Simulation summary

| Crystal | Case | Functional | Remark | O K-edge absorption onset shift relative to the same atom without the defect [eV] | ΔE_centroid (O K-edge XAS, relative to the same atom without the defect) [eV] |
|---|---|---|---|---|---|
| non-crystalline InGaZnO4 formed by cooling at 270 kelvin per picosecond | O atom (neighbours Ga at 1.78 Å (which has 3 O), Ga at 1.90 Å (4 O), In at 2.26 Å (5 O); 2.83 Å from the defect) at an O vacancy (charge +2; the missing O was bonded to 1 In, 1 Ga and 2 Zn; nearest metals In at 2.2 Å, Ga at 2.4 Å, Zn at 2.4 Å, Zn at 2.5 Å and In at 3.6 Å) | LAK with a full core hole on r2SCAN geometries | such values missed their lab check; a learned potential made the glass | -1.30 | -0.15 |